DFT results

We ran GFN1-xTB (tight binding) on NbWS4 (space group P-6m2) (-0.5% biaxial strain in the (0001) plane) and found that its minimum optical phonon frequency ω_min at the Γ point (imaginary modes negative) is 13.30 cm-1.

We ran DFT-PBEsol on ordered HgS0.5Se0.5 (space group P63mc, No. 186) and found that its minimum optical phonon frequency ω_min at the Γ point (imaginary modes negative) is 18.28 cm-1.

When α-CdSO4 (space group Pmn21, No. 31) ((001)-plane biaxial strain: +3%, cell clamped out of plane) is calculated with PET-OMAD-S (machine-learned potential), the minimum optical phonon frequency ω_min at the Γ point (imaginary modes negative) is 63.79 cm-1.

We ran GFN1-xTB (tight binding) on GeSi2 (space group Imm2, No. 44) (1 GPa) and found that its minimum optical phonon frequency ω_min at the Γ point (imaginary modes negative) is 84.43 cm-1.

When SiGe7 (space group P-43m) (-1% biaxial strain in the (110) plane) is calculated with DFT-r2SCAN, the minimum optical phonon frequency ω_min at the Γ point (imaginary modes negative) is 80.47 cm-1.

When In6P5As (space group R3, No. 146) is calculated with SevenNet-0 (machine-learned potential), the minimum optical phonon frequency ω_min at the Γ point (imaginary modes negative) is 63.56 cm-1.

We ran DFT-PBE on L10 AuAg (space group P4/mmm, No. 123) ((100) plane strained biaxially by +0.5%) and found that its minimum optical phonon frequency ω_min at the Γ point (imaginary modes negative) is 86.38 cm-1.

When a 2D form of gallium telluride (GaTe) is calculated with DFT-PBEsol, the minimum optical phonon frequency ω_min at the Γ point (imaginary modes negative) is 43.50 cm-1.

We ran MACE-MPA-0 (machine-learned potential) on MgZn3O4 (space group Cm) (+2.4% biaxial strain in the (100) plane) and found that its minimum optical phonon frequency ω_min at the Γ point (imaginary modes negative) is 99.23 cm-1.

We ran DFT-PBE on Cu3CTe (space group Pmmm) and found that its minimum optical phonon frequency ω_min at the Γ point (imaginary modes negative) is 67.08 cm-1.

When InGaAlAs3 (space group Cm) is calculated with DFT-r2SCAN, the minimum optical phonon frequency ω_min at the Γ point (imaginary modes negative) is 66.72 cm-1.

When ordered Mg0.75Zn0.25S (space group Pm-3m, No. 221) ((001) plane strained biaxially by -2.25%) is calculated with RPBE (remark: doubtful), the minimum optical phonon frequency ω_min at the Γ point (imaginary modes negative) is -73.22 cm-1.

We ran DFT-PBEsol on LaCuOSe (space group P4/nmm) and found that its minimum optical phonon frequency ω_min at the Γ point (imaginary modes negative) is 57.42 cm-1, its ⟨ε_∞⟩ is 8.362 and its long-wavelength refractive index n_∞ averaged over polarisation directions is 2.892.

When SiC (space group P-6m2) (+2% uniaxial strain along [1-100]) is calculated with r²SCAN+rVV10, the minimum optical phonon frequency ω_min at the Γ point (imaginary modes negative) is 59.78 cm-1.

When Al2CTe (space group R3m, No. 160) (+1.5% [1-100]/[0001] shear strain) is calculated with DFT-PBEsol, the minimum optical phonon frequency ω_min at the Γ point (imaginary modes negative) is 107.3 cm-1.

We ran PET-OMat-S (machine-learned potential) on In4AlBN6 (space group P3m1, No. 156) and found that its minimum optical phonon frequency ω_min at the Γ point (imaginary modes negative) is -307.7 cm-1.